{"formula": "ordered AlP0.5As0.5", "sg": "Pmn2_1, no. 31", "case": "under biaxial strain of +1.6% in the (001) plane, other dimensions fixed", "xc": "GGA-PBEsol", "lowest zone-centre optic mode frequency (negative when imaginary) [cm⁻¹]": 75.17, "average ε∞": 9.080, "static refractive index n(0) averaged over directions": 3.013}
{"formula": "Ga5AlAs6", "sg": "Cm", "case": "+0.75% biaxial strain in the (001) plane", "xc": "MACE-MPA-0+D3(BJ) (machine-learned potential)", "average volume per atom [A^3/atom]": 23.1}
{"formula": "ordered Si2.75Ge0.25N4", "sg": "P1, no. 1", "case": "+1% strain applied along the [001] axis", "xc": "GFN1-xTB (tight binding)", "calculated minimum vertical band gap [eV]": 4.168}
{"formula": "Cd6S2Se3Te", "sg": "P3m1, no. 156", "xc": "r2SCAN+D4", "average volume per atom [A^3/atom]": 28.4}